Calculated properties

Calculations on H2 adsorbed on bare CoSi2(111), ending in a Si-Co-Si trilayer (coverage 0.91 per nm², reacted: split into 2 × H (on Co and Si), 1 H-H bond opened) with vdW-DF2 (remark: not checked against measurements; other products may be lower) yield an E<sub>ads</sub> for reactive adsorption from the gas phase (negative if exothermic) of -0.04 eV.